Within r2SCAN+rVV10, GeNpSe3Tl [P21/m, No. 11] is found to have a net magnetization of 0.27 T.
Bi2Ti4Zn [I4/mcm, No. 140] was studied in r2SCAN meta-GGA, where its net magnetization equals 0.41 T and its spin polarisation P(E_F) equals -25 %.
Within r2SCAN meta-GGA, Al5BaInSr4 [P-6m2, No. 187] is found to have a net magnetization of 0.012 T and a spin polarisation P(E_F) of -6 %.
Within r2SCAN meta-GGA, MoS8V4 [P63/mmc, No. 194] is found to have a net magnetization of 0.11 T and a spin polarisation P(E_F) of -9 %.